DFT results

Formula	Symmetry	Case	Functional	Volume [Å³ per atom]
B3W3Zr2	#63	-	DFT (r2SCAN)	13
ScSn	Cmcm	no spin	DFT (r2SCAN)	24
Fe3Ni3O8	#166	-	DFT (r2SCAN)	10
AgAsInO5	#2	-	HSE06+D3	13
Y2TaTe5	Pnma	-	r2SCAN+rVV10	28
TaWC2	R-3m	-	DFT (r2SCAN)	11
Al3NbO6	#1	-	DFT (r2SCAN)	9
Ga5O4Ru	#123	-	DFT (r2SCAN)	13